Calculated properties

cubic diamond (C), cerium substitutional, neutral, defect concentration 1 × 10²⁰ cm⁻³
functional: r²SCAN + T-matrix and Boltzmann transport
remark: this method missed its lab check
average phonon-defect scattering rate at 4 THz due to force-constant changes only: 3.2 ns⁻¹
average phonon-defect scattering rate at 6 THz due to force-constant changes only: 26 ns⁻¹
average phonon-defect scattering rate at 8 THz due to force-constant changes only: 210 ns⁻¹
average phonon-defect scattering rate at 12 THz due to force-constant changes only: 250 ns⁻¹
average phonon-defect scattering rate at 16 THz due to force-constant changes only: 170 ns⁻¹
average phonon-defect scattering rate at 24 THz due to force-constant changes only: 140 ns⁻¹

beta-SiC, hydrogen atom occupying a carbon lattice site, q = +3, n_def = 1 × 10²⁰ cm⁻³, no scattering by free carriers
functional: r²SCAN + T-matrix and Boltzmann transport
remark: this method missed its lab check on dopants that give free carriers; the defect's scattering is probably a little low; rough, as an atom is too loosely held to be harmonic
average phonon-defect scattering rate at 2 THz due to force-constant changes only: 3.1 ns⁻¹
average phonon-defect scattering rate at 3 THz due to force-constant changes only: 320 ns⁻¹
average phonon-defect scattering rate at 4 THz due to force-constant changes only: 49 ns⁻¹
average phonon-defect scattering rate at 6 THz due to force-constant changes only: 42 ns⁻¹
average phonon-defect scattering rate at 8 THz due to force-constant changes only: 140 ns⁻¹
average phonon-defect scattering rate at 12 THz due to force-constant changes only: 94 ns⁻¹

β-Ga2O3 [C2/m], F on O's site, threefold (two octahedral Ga neighbors) O site, charge +1, no free-carrier scattering, 1e20 defects/cm³
functional: r²SCAN + T-matrix and Boltzmann transport
remark: this method missed its lab check on dopants that give free carriers; the defect's scattering is probably a little low
average phonon-defect scattering rate at 1.5 THz due to force-constant changes only: 0.47 ns⁻¹
average phonon-defect scattering rate at 2 THz due to force-constant changes only: 2.0 ns⁻¹
average phonon-defect scattering rate at 3 THz due to force-constant changes only: 14 ns⁻¹
average phonon-defect scattering rate at 4 THz due to force-constant changes only: 29 ns⁻¹
average phonon-defect scattering rate at 6 THz due to force-constant changes only: 40 ns⁻¹

diamond cubic Si [Fd-3m], Nb on Si's site, charge -1, 2 unpaired electrons, no free-carrier scattering, 1e20 defects/cm³
functional: HSE06 (partly with r²SCAN force constants) + T-matrix and Boltzmann transport
remark: the same calculation in r2SCAN missed its lab check on dopants that give free carriers; leaves out scattering by the defect's spin or reorientation; from a small supercell, whose images affect the defect strongly
average phonon-defect scattering rate at 1 THz due to force-constant changes only: 0.22 ns⁻¹
average phonon-defect scattering rate at 1.5 THz due to force-constant changes only: 1.2 ns⁻¹
average phonon-defect scattering rate at 2 THz due to force-constant changes only: 4.6 ns⁻¹
average phonon-defect scattering rate at 3 THz due to force-constant changes only: 140 ns⁻¹
average phonon-defect scattering rate at 4 THz due to force-constant changes only: 220 ns⁻¹
average phonon-defect scattering rate at 6 THz due to force-constant changes only: 120 ns⁻¹

zinc-blende GeSi, tantalum atom occupying a silicon lattice site, ordered structure, charge state +1, off-center Ta resembling an interstitial–vacancy pair, free-carrier scattering neglected, defect concentration 1 × 10²⁰ cm⁻³
functional: r²SCAN + T-matrix and Boltzmann transport
remark: this method missed its lab check on dopants that give free carriers; the real, disordered material conducts heat much less well
average phonon-defect scattering rate at 0.5 THz due to force-constant changes only: 0.033 ns⁻¹
average phonon-defect scattering rate at 1 THz due to force-constant changes only: 0.59 ns⁻¹
average phonon-defect scattering rate at 1.5 THz due to force-constant changes only: 4.3 ns⁻¹
average phonon-defect scattering rate at 2 THz due to force-constant changes only: 68 ns⁻¹
average phonon-defect scattering rate at 3 THz due to force-constant changes only: 110 ns⁻¹
average phonon-defect scattering rate at 4 THz due to force-constant changes only: 160 ns⁻¹

MgO, gold atom occupying a magnesium lattice site, 1 × 10^20 defects per cm^3, each with charge +1 and 2 unpaired electrons, no phonon scattering by free carriers
functional: r²SCAN + T-matrix and Boltzmann transport
remark: this method missed its lab check on dopants that give free carriers; the defect's scattering is probably a little low; leaves out scattering by the defect's spin or reorientation
average phonon-defect scattering rate at 2 THz due to force-constant changes only: 0.15 ns⁻¹
average phonon-defect scattering rate at 3 THz due to force-constant changes only: 0.72 ns⁻¹
average phonon-defect scattering rate at 4 THz due to force-constant changes only: 2.3 ns⁻¹
average phonon-defect scattering rate at 6 THz due to force-constant changes only: 10 ns⁻¹
average phonon-defect scattering rate at 8 THz due to force-constant changes only: 40 ns⁻¹
average phonon-defect scattering rate at 12 THz due to force-constant changes only: 140 ns⁻¹

zinc-blende BP, molybdenum atom occupying a boron lattice site, q = -1, n_def = 1 × 10²⁰ cm⁻³, no scattering by free carriers
functional: PBEsol (partly with r²SCAN force constants) + T-matrix and Boltzmann transport
remark: the same calculation in r2SCAN missed its lab check on dopants that give free carriers; from a small supercell, whose images affect the defect strongly
average phonon-defect scattering rate at 1.5 THz due to force-constant changes only: 0.11 ns⁻¹
average phonon-defect scattering rate at 2 THz due to force-constant changes only: 0.33 ns⁻¹
average phonon-defect scattering rate at 3 THz due to force-constant changes only: 1.8 ns⁻¹
average phonon-defect scattering rate at 4 THz due to force-constant changes only: 6.6 ns⁻¹
average phonon-defect scattering rate at 6 THz due to force-constant changes only: 210 ns⁻¹
average phonon-defect scattering rate at 8 THz due to force-constant changes only: 160 ns⁻¹

α-Al2O3 [R-3c, no. 167], carbon interstitial, q = +4, n_def = 1 × 10²⁰ cm⁻³, no scattering by free carriers
functional: PBEsol (partly with r²SCAN force constants) + T-matrix and Boltzmann transport
remark: the same calculation in r2SCAN missed its lab check on dopants that give free carriers; the defect's scattering is probably a little low
average phonon-defect scattering rate at 2 THz due to force-constant changes only: 1.4 ns⁻¹
average phonon-defect scattering rate at 3 THz due to force-constant changes only: 6.5 ns⁻¹
average phonon-defect scattering rate at 4 THz due to force-constant changes only: 24 ns⁻¹
average phonon-defect scattering rate at 6 THz due to force-constant changes only: 240 ns⁻¹
average phonon-defect scattering rate at 8 THz due to force-constant changes only: 280 ns⁻¹
average phonon-defect scattering rate at 12 THz due to force-constant changes only: 300 ns⁻¹

zinc-blende GaAs [F-43m], Sb on As's site, neutral, 1e20 defects/cm³
functional: r²SCAN + T-matrix and Boltzmann transport
remark: this method missed its lab check
average phonon-defect scattering rate at 0.5 THz due to force-constant changes only: 0.0012 ns⁻¹
average phonon-defect scattering rate at 1 THz due to force-constant changes only: 0.026 ns⁻¹
average phonon-defect scattering rate at 1.5 THz due to force-constant changes only: 0.29 ns⁻¹
average phonon-defect scattering rate at 2 THz due to force-constant changes only: 4.1 ns⁻¹
average phonon-defect scattering rate at 3 THz due to force-constant changes only: 6.6 ns⁻¹
average phonon-defect scattering rate at 4 THz due to force-constant changes only: 0.38 ns⁻¹

β-Si3N4 [P63/m], O on N's site, 2c (on the threefold axis) N site, charge -1, no free-carrier scattering, 1e20 defects/cm³
functional: r²SCAN + T-matrix and Boltzmann transport
remark: this method missed its lab check on dopants that give free carriers; the defect's scattering is probably a little low; this method makes the pure crystal's conductivity far too high
average phonon-defect scattering rate at 2 THz due to force-constant changes only: 0.44 ns⁻¹
average phonon-defect scattering rate at 3 THz due to force-constant changes only: 6.5 ns⁻¹
average phonon-defect scattering rate at 4 THz due to force-constant changes only: 8.2 ns⁻¹
average phonon-defect scattering rate at 6 THz due to force-constant changes only: 130 ns⁻¹
average phonon-defect scattering rate at 8 THz due to force-constant changes only: 130 ns⁻¹
average phonon-defect scattering rate at 12 THz due to force-constant changes only: 140 ns⁻¹

ZnInGaO4 [R3m, no. 160], antimony atom occupying a zinc lattice site, modeled as ordered, q = +1 defects at 1E20/cm³, no phonon scattering by electrons or holes
functional: HSE06 (partly with r²SCAN force constants) + T-matrix and Boltzmann transport
remark: the same calculation in r2SCAN missed its lab check on dopants that give free carriers; the defect's scattering is probably a little low; the real, disordered material conducts heat much less well
average phonon-defect scattering rate at 0.5 THz due to force-constant changes only: 0.61 ns⁻¹
average phonon-defect scattering rate at 1 THz due to force-constant changes only: 16 ns⁻¹
average phonon-defect scattering rate at 1.5 THz due to force-constant changes only: 220 ns⁻¹
average phonon-defect scattering rate at 2 THz due to force-constant changes only: 220 ns⁻¹
average phonon-defect scattering rate at 3 THz due to force-constant changes only: 62 ns⁻¹
average phonon-defect scattering rate at 4 THz due to force-constant changes only: 57 ns⁻¹

B3 AlP, copper atom occupying an aluminum lattice site, q = -2, n_def = 1 × 10²⁰ cm⁻³, no scattering by free carriers
functional: r²SCAN + T-matrix and Boltzmann transport
remark: this method missed its lab check on dopants that give free carriers; the defect's scattering is probably a little low
average phonon-defect scattering rate at 1 THz due to force-constant changes only: 0.025 ns⁻¹
average phonon-defect scattering rate at 1.5 THz due to force-constant changes only: 0.13 ns⁻¹
average phonon-defect scattering rate at 2 THz due to force-constant changes only: 0.48 ns⁻¹
average phonon-defect scattering rate at 3 THz due to force-constant changes only: 5.0 ns⁻¹
average phonon-defect scattering rate at 4 THz due to force-constant changes only: 45 ns⁻¹
average phonon-defect scattering rate at 6 THz due to force-constant changes only: 69 ns⁻¹

ZnO, gold atom occupying a zinc lattice site, 1×10²⁰ cm⁻³ defects in the -1 charge state, Au displaced from the lattice site on relaxation, without phonon–carrier scattering
functional: PBEsol (partly with r²SCAN force constants) + T-matrix and Boltzmann transport
remark: the same calculation in r2SCAN missed its lab check on dopants that give free carriers; the defect's scattering is probably a little low
average phonon-defect scattering rate at 1.5 THz due to force-constant changes only: 4.3 ns⁻¹
average phonon-defect scattering rate at 2 THz due to force-constant changes only: 31 ns⁻¹
average phonon-defect scattering rate at 3 THz due to force-constant changes only: 61 ns⁻¹
average phonon-defect scattering rate at 4 THz due to force-constant changes only: 63 ns⁻¹